We ran LDA on monoclinic PtPdGe2 [P2_1/m] (under uniaxial strain of -1.5% in the [010] direction) and found that its density of states N(E) averaged over approximately E_F ± 0.2 eV is 0.260 states/eV per atom.

When trigonal Ag2CdTiO4 [P-3m1] is calculated with LDA, the density of states N(E) averaged over approximately E_F ± 0.2 eV is 0.870 states/eV per atom.

We ran r²SCAN on monoclinic CoPdTe4 [P2/m] (ε_biax = -2.4% in the (001) plane, all other strains zero) and found that its density of states N(E) averaged over approximately E_F ± 0.2 eV is 0.328 states/eV per atom.

When orthorhombic ordered InAs0.5Sb0.5 [C222] is calculated with GGA-PBE, the density of states N(E) averaged over approximately E_F ± 0.2 eV is 0.417 states/eV per atom.

When C40 VSi2 [P6222] (+1% biaxial strain in the (0001) plane) is calculated with GGA-PBE, the density of states N(E) averaged over approximately E_F ± 0.2 eV is 0.573 states/eV per atom.

We ran GGA-PBE on hexagonal MnRuAs [P-62m] (P = 1.5 GPa) and found that its density of states N(E) averaged over approximately E_F ± 0.2 eV is 0.418 states/eV per atom, its spin polarisation of the electronic states near the Fermi level is -39.14 % and its highest spin moment of any atom is 3.994 μ_B.

We ran GGA-PBE on trigonal VNbCN [P3m1] (+3% (11-20) biaxial strain) and found that its density of states N(E) averaged over approximately E_F ± 0.2 eV is 0.533 states/eV per atom, its mean carrier speed at the Fermi energy is 3.261 10⁵ m/s, its strain-induced change in total energy is 32.61 meV atom⁻¹ and its avg. in-plane stress (+ = tension) is 16.91 GPa.

We ran LDA on A15 Nb3Ga [Pm-3n] and found that its density of states N(E) averaged over approximately E_F ± 0.2 eV is 1.561 states/eV per atom.

When orthorhombic Ti3VSi4 [Pmmm] (ε_biax = +3% in the (010) plane, all other strains zero) is calculated with GGA-PBE (remark: doubtful: the average over energy may be far from the value at the Fermi level itself, and can even change the other way), the density of states N(E) averaged over approximately E_F ± 0.2 eV is 0.714 states/eV per atom.

When rhombohedral MnCoS2 [R-3m] is calculated with GGA-PBEsol, the density of states N(E) averaged over approximately E_F ± 0.2 eV is 0.720 states/eV per atom, the mean carrier speed at the Fermi energy is 3.161 10⁵ m/s, the spin polarisation of the electronic states near the Fermi level is -46.01 % and the highest spin moment of any atom is 3.759 μ_B.

When rhombohedral Nb4AlCN4 [R3m] (P = 7.5 GPa) is calculated with GGA-PBE, the density of states N(E) averaged over approximately E_F ± 0.2 eV is 0.272 states/eV per atom.

We ran GGA-PBE on A15 Nb3Rh and found that its density of states N(E) averaged over approximately E_F ± 0.2 eV is 0.762 states/eV per atom.

We ran PBE+D3(BJ) on trigonal AlB3N2P2 [P3m1] (+1.2% (0001) biaxial strain) and found that its density of states N(E) averaged over approximately E_F ± 0.2 eV is 0.170 states/eV per atom and its avg. in-plane stress (+ = tension) is 7.019 GPa.

We ran GGA-PBE on KCrAs [P4/nmm] and found that its density of states N(E) averaged over approximately E_F ± 0.2 eV is 0.832 states/eV per atom and its highest spin moment of any atom is 1.828 μ_B.

When orthorhombic CoNiGeSi [Pmn2_1] (-2.4% (001) biaxial strain) is calculated with GGA-PBE, the density of states N(E) averaged over approximately E_F ± 0.2 eV is 0.399 states/eV per atom, the strain-induced change in total energy is 13.15 meV atom⁻¹ and the avg. in-plane stress (+ = tension) is -6.975 GPa.

When B2 LuMg [Pm-3m] is calculated with r²SCAN, the density of states N(E) averaged over approximately E_F ± 0.2 eV is 0.953 states/eV per atom and the mean carrier speed at the Fermi energy is 4.543 10⁵ m/s.

When orthorhombic Hf4CN3 [Cmmm] is calculated with GGA-PBEsol, the density of states N(E) averaged over approximately E_F ± 0.2 eV is 0.242 states/eV per atom.

When cubic CaAl2 [Fd-3m] (lattice fixed to that of BaAl2) is calculated with GGA-PBEsol (remark: doubtful), the density of states N(E) averaged over approximately E_F ± 0.2 eV is 0.540 states/eV per atom.

We ran GGA-PBE on orthorhombic AuCdSi [Fmmm] and found that its density of states N(E) averaged over approximately E_F ± 0.2 eV is 0.377 states/eV per atom.

When CdI2-type FeCl2 (1T-type starting structure, octahedral coordination) is calculated with GGA-PBEsol, the density of states N(E) averaged over approximately E_F ± 0.2 eV is 0.757 states/eV per atom, the mean carrier speed at the Fermi energy is 1.585 10⁵ m/s, the spin polarisation of the electronic states near the Fermi level is -100 % and the highest spin moment of any atom is 3.422 μ_B. Measurements on FeCl2 (CdCl2 type, R-3m) find an ordered moment of 4.5 μB (for Fe, extrapolated to 0 K).

When trigonal InAlNSb [P3m1] (under uniaxial strain of +2% in the [0001] direction) is calculated with GGA-PBE, the density of states N(E) averaged over approximately E_F ± 0.2 eV is 0.245 states/eV per atom and the applied uniaxial stress (σ > 0 for tension) is 2.169 GPa.

We ran r²SCAN+rVV10 on NiAs-type MoN [P63/mmc] (at 7.5 GPa) and found that its density of states N(E) averaged over approximately E_F ± 0.2 eV is 0.442 states/eV per atom and its mean carrier speed at the Fermi energy is 7.323 10⁵ m/s.

When hexagonal MnFeGe [P6_3/mmc] (-1% (0001) biaxial strain) is calculated with LDA, the density of states N(E) averaged over approximately E_F ± 0.2 eV is 0.777 states/eV per atom, the spin polarisation of the electronic states near the Fermi level is 2.65 %, the highest spin moment of any atom is 1.988 μ_B, the strain-induced change in total energy is 4.185 meV atom⁻¹ and the avg. in-plane stress (+ = tension) is -5.840 GPa.

We ran LDA on monoclinic Ir3NiGeSi3 [Pm] and found that its density of states N(E) averaged over approximately E_F ± 0.2 eV is 0.262 states/eV per atom.

We ran optB88-vdW on tetragonal Sn2Al [I4/mmm] and found that its density of states N(E) averaged over approximately E_F ± 0.2 eV is 0.583 states/eV per atom.

We ran GGA-PBEsol on B2 ZrCo [Pm-3m] and found that its density of states N(E) averaged over approximately E_F ± 0.2 eV is 1.162 states/eV per atom, its mean carrier speed at the Fermi energy is 3.848 10⁵ m/s, its spin polarisation of the electronic states near the Fermi level is -10.95 % and its highest spin moment of any atom is 0.476 μ_B.

When monoclinic ordered Zr0.25Hf0.75Si [Pm] (-1.2% (001) biaxial strain) is calculated with GGA-PBE, the density of states N(E) averaged over approximately E_F ± 0.2 eV is 0.235 states/eV per atom, the strain-induced change in total energy is 4.496 meV atom⁻¹ and the avg. in-plane stress (+ = tension) is -3.427 GPa.

When monoclinic AgCuAl2 [Cm] (under uniaxial strain of -0.8% in the [001] direction) is calculated with GGA-PBEsol, the density of states N(E) averaged over approximately E_F ± 0.2 eV is 0.324 states/eV per atom and the mean carrier speed at the Fermi energy is 9.901 10⁵ m/s.

We ran LDA on hexagonal TiMoS4 [P-6m2] (remark: doubtful) and found that its density of states N(E) averaged over approximately E_F ± 0.2 eV is 0.215 states/eV per atom.

We ran SCAN on WCo [P-6m2] and found that its density of states N(E) averaged over approximately E_F ± 0.2 eV is 0.871 states/eV per atom, its mean carrier speed at the Fermi energy is 3.970 10⁵ m/s, its spin polarisation of the electronic states near the Fermi level is -17.07 % and its highest spin moment of any atom is 1.065 μ_B.

We ran GGA-PBEsol on cubic Ru5Ni3 [Im-3m] and found that its density of states N(E) averaged over approximately E_F ± 0.2 eV is 1.314 states/eV per atom, its spin polarisation of the electronic states near the Fermi level is 20.10 % and its highest spin moment of any atom is 0.429 μ_B.

We ran r²SCAN on tetragonal GdPd2P2 [I4/mmm] (remark: doubtful) and found that its density of states N(E) averaged over approximately E_F ± 0.2 eV is 0.262 states/eV per atom and its spin polarisation of the electronic states near the Fermi level is -2.72 %.